Within r²SCAN+rVV10, P63/mmc NbSe2(0001) on I-43m Pd16S7(110) is found to have a shortest nearest-neighbor distance across the interface of 2.36 Å.

Within r²SCAN+rVV10, monoclinic BiVO₄ (010) covered by cubic Al (100) is found to have a shortest nearest-neighbor distance across the interface of 1.79 Å and an interface dipole potential step ΔV of -0.609 eV.

Within r²SCAN+rVV10 with HSE06 band edges, a film of cubic HgF₂ (111) on rhombohedral Al₂O₃ (0001) is found to have a valence band offset E_v(film) − E_v(substrate) of -0.402 eV and a conduction band offset E_c(film) − E_c(substrate) of -6.11 eV.

monoclinic Ti₃Ga₄O₁₂ [C2/m, #12] was studied in r2SCAN, where its K_0 equals 185 GPa.

Within r²SCAN+rVV10 with HSE06 band edges, WSeS on HfSe2 (remark: this method failed a lab check: barrier for holes) is found to have a valence band offset E_v(bottom layer) − E_v(top layer) of 0.0307 eV.

Within r²SCAN+rVV10 with HSE06 band edges, a cubic VN (100) contact on tetragonal BaTiO₃ (100) (remark: this method failed a lab check: a barrier's change between two metals on one substrate) is found to have an electron barrier height of 0.166 eV and a hole barrier height of 3.12 eV.

Within r²SCAN+rVV10, P-62m Yb3Si5(10-10) on Fm-3m Li2S(111) is found to have a shortest nearest-neighbor distance across the interface of 2.66 Å and an interface dipole potential step ΔV of 0.981 eV.

rhombohedral CdCl₂ (0001) covered by hexagonal TaB₂ (101̄1) was studied in r²SCAN+rVV10, where its shortest nearest-neighbor distance across the interface equals 3.21 Å and its interface dipole potential step ΔV equals 0.331 eV.